We ran r2SCAN+rVV10//rev-vdW-DF2 on Ru(tmm)(CO)3 adsorbed on Ru(0001) precovered with 7.5 H per nm² (1.59 nm² cell, tmm: trimethylenemethane) (remark: the same calculation in rev-vdW-DF2 missed its lab check on clean surfaces; an adsorbed state may be short-lived) and found that its adsorption energy (negative if bound) is -3.67 eV and its change in adsorption energy from the clean surface (positive if weaker) is 0.33 eV.
We ran HSE06-D3//r2SCAN+rVV10 on CF₄ adsorbate on a hydroxylated monoclinic HfO₂(-111) surface with terminal and bridging OH coverages of 2.3 and 2.3 per nm², respectively (associative (non-dissociative) adsorption at 0.76 nm⁻²) (remark: not checked against measurements) and found that its adsorption energy (negative if bound) is -0.27 eV.